Simulation summary

RbKOsO₂F₄ [Cm] by LDA (remark: doubtful: it includes the strain energy of another functional's geometry) => enthalpy of mixing ΔH_mix from the C2/m end members K₂OsO₂F₄ and Rb₂OsO₂F₄ 4.215 meV atom⁻¹